Calculated properties

formula, space group, theory, atomic volume [Å^3/atom]
CoVO4, P4/nmm, r²SCAN, 11
TlBiPo2, Fd-3m, r2SCAN+rVV10, 36